Simulation summary

- tetragonal GaBP2 in P-4m2, #115: DFT-r2SCAN (remark: doubtful: the cell and its end members may not have kept one structure) mixing enthalpy with respect to F-43m GaP and F-43m BP 242.6 meV per atom